r2SCAN+rVV10 gives SbO2F in C2/m a density ρ of 5.66 g/cc, a decomposition energy ΔEd (compound minus competing phases) of 64 meV per atom and a cohesive energy Ec of 4.07 eV/atom.
r2SCAN meta-GGA gives K2AuBS4 in I4/mcm, No. 140 (no spin) a density ρ of 3.85 g/cc and a cohesive energy Ec of 3.71 eV/atom.
r2SCAN+rVV10 gives Rb4I3 in I4/mmm, No. 139 a density ρ of 3.57 g/cc, a decomposition energy ΔEd (compound minus competing phases) of 60 meV per atom, a cohesive energy Ec of 2.50 eV/atom and an electronic density of states at the Fermi level N(EF) of 0.16 per eV per atom.
r2SCAN meta-GGA gives Cu(OH)F in Cc, No. 9 a density ρ of 4.13 g/cc and a cohesive energy Ec of 3.74 eV/atom.
r2SCAN meta-GGA predicts that Mn2ZrN4 in Fd-3m, No. 227 has a density ρ of 5.61 g/cc, a decomposition energy ΔEd (compound minus competing phases) of 138 meV per atom and a cohesive energy Ec of 5.27 eV/atom.
r2SCAN meta-GGA gives antifluorite Mg2Ge a density ρ of 3.12 g/cc, a decomposition energy ΔEd (compound minus competing phases) of -101 meV per atom and a cohesive energy Ec of 2.79 eV/atom. Measurements on it find a density of 3.08 g/cm³ (antifluorite).
r2SCAN meta-GGA predicts that SrLaTiO4 in I4mm has a density ρ of 5.83 g/cc, a cohesive energy Ec of 6.48 eV/atom and an electronic density of states at the Fermi level N(EF) of 0.264 per eV per atom.
r2SCAN+rVV10 gives Na3Ga2Bi3 in Cmcm, No. 63 a density ρ of 6.06 g/cc, a decomposition energy ΔEd (compound minus competing phases) of 54 meV per atom, a cohesive energy Ec of 2.39 eV/atom and an electronic density of states at the Fermi level N(EF) of 0.167 per eV per atom.
DFT (PBE) gives CrNbO4 in I41md a density ρ of 5.24 g/cc, a decomposition energy ΔEd (compound minus competing phases) of 19 meV per atom and a cohesive energy Ec of 6.29 eV/atom.
r2SCAN meta-GGA gives Cs5CoCl4F4 in Cmmm, No. 65 a density ρ of 3.78 g/cc, a decomposition energy ΔEd (compound minus competing phases) of 29 meV per atom and a cohesive energy Ec of 3.55 eV/atom.
r2SCAN+U+rVV10 predicts that MnTcO3 in P-1, No. 2 has a density ρ of 6.02 g/cc and a decomposition energy ΔEd (compound minus competing phases) of 20 meV per atom.
r2SCAN+D4 predicts that AlOBr in P21/c has a density ρ of 3.20 g/cc.
HSEsol predicts that KMo3S3 in P63/m, No. 176 has a density ρ of 4.82 g/cc and a decomposition energy ΔEd (compound minus competing phases) of -96 meV per atom.
r2SCAN meta-GGA predicts that CaNi3P6 in Pmma, No. 51 has a density ρ of 4.24 g/cc, a cohesive energy Ec of 4.14 eV/atom and an electronic density of states at the Fermi level N(EF) of 0.314 per eV per atom.
r2SCAN meta-GGA predicts that Rb2MnPtF6 in I4/mmm has a density ρ of 5.20 g/cc, a decomposition energy ΔEd (compound minus competing phases) of 256 meV per atom and a cohesive energy Ec of 4.02 eV/atom.
r2SCAN+rVV10 gives Ni(UO2)2(PO4)2·12H2O in P-1 a density ρ of 3.25 g/cc, a decomposition energy ΔEd (compound minus competing phases) of -19 meV per atom and a cohesive energy Ec of 4.41 eV/atom.